Simulation summary

| compound | system | functional | remark | substitution energy of In for Si (In referenced to gas-phase InH3 minus 3/2 H2, Si to solid Si) [eV] | segregation energy relative to the equivalent site 5.0 Å below the surface (negative if this site is favored) [eV] |
|---|---|---|---|---|---|
| In in place of one Si atom 0.7 Å below the Si/Ti-terminated TiSi(210) surface | axes b < c < a, In relaxes off the site | r2SCAN+rVV10 on rescaled rev-vdW-DF2 geometries | the same calculation in rev-vdW-DF2 missed its lab check on pure metals | -0.46 | -0.70 |